Simulation summary

| Crystal | Space group | Functional | Density of states at the Fermi level [per eV per atom] |
|---|---|---|---|
| CaRhSn3 | I4mm | DFT (r2SCAN) | 0.36 |
| Sc6FeBi2 | P-62m | DFT (r2SCAN) | 0.66 |
| rhombohedral Ca4MgZnIn2 | R-3m | DFT (r2SCAN) | 0.43 |
| monoclinic Pd8InSn2 | C2/m | DFT (r2SCAN) | 0.43 |
| tetragonal Sc4ZrCo5 | P4/mmm | DFT (r2SCAN) | 0.36 |
| Sc2RhZn | Pmma | DFT (r2SCAN) | 0.53 |
| tetragonal SrY2Au2 | P4/mbm | DFT (r2SCAN) | 0.93 |
| orthorhombic YSc2Ir | Pnma | DFT (r2SCAN) | 0.94 |
| tetragonal Y4IrIn3 | P4/mmm | DFT (r2SCAN) | 0.47 |
| orthorhombic Ni3Pd3Pt2 | Immm | DFT (r2SCAN) | 1.23 |
| D022 TaAl3 | I4/mmm | DFT (r2SCAN) | 0.16 |
| monoclinic CaPd2In2 | P2_1/m | DFT (r2SCAN) | 0.44 |
| orthorhombic Ti3Mn2Ga6 | Pmmn | DFT (r2SCAN) | 0.50 |
| orthorhombic Y3Ga4Al4 | Immm | DFT (r2SCAN) | 0.38 |
| tetragonal TaV2Al4 | I4/mmm | DFT (r2SCAN) | 0.56 |
| tetragonal MnNi2InN | P4/mmm | DFT (r2SCAN) | 0.46 |